MACE-MPA-0 (machine-learned potential) gives PdAg$_4$Cd$_2$In [R-3m, rhombohedral] a cell volume per atom of 18.9 Å^3/atom.
PBE predicts that YNi$_2$B$_2$C [I4/mmm, tetragonal] ((001) biaxial strain, ε = +1%) has a cell volume per atom of 11.0 Å^3/atom.
PET-OMat-S (machine-learned potential) gives rocksalt NaH (uniaxially strained by +1.2% along [001]) an energy relative to the unstrained structure of 0.251 meV per atom and a σ (uniaxial, tension positive) of 0.462 GPa.
PBEsol gives sinoite (Si$_2$N$_2$O) ((001) biaxial strain, ε = +1%) an energy relative to the unstrained structure of 2.371 meV per atom and a mean in-plane normal stress in the tension-positive convention of 3.442 GPa.
r2SCAN+D3(BJ) predicts that ZnSc$_2$O$_4$ spinel ((001) biaxial strain, ε = +2%) has a cell volume per atom of 12.0 Å^3/atom.
PET-OMat-S (machine-learned potential) gives Ga₂AlInS₆ [Cm] (-0.75% uniaxial strain along [010]) an energy relative to the unstrained structure of 0.402 meV per atom and a σ (uniaxial, tension positive) of -0.821 GPa.
PBE predicts that Cs$_2$NiF$_6$ [Fm-3m, cubic] has a v$_L$ (polycrystal) of 2.536 km/s and a Debye temperature from elastic constants of 158.6 K.
PBE+D3(BJ) gives Si5GeP8 [Pm] a density of states within about 0.4 eV of the Fermi energy of 0.127 states/eV per atom.